Calculated properties

When the (110) face of orthorhombic NiTiVS4 (space group #74) (terminated by Ni over TiVS4 and, on the other side, terminated by TiVS4 over Ni) is calculated with r2SCAN, the surface energy averaged over both terminations is 0.53 J/m^2 and the mean direction-averaged surface stress (tensile positive) is -0.2 N/m.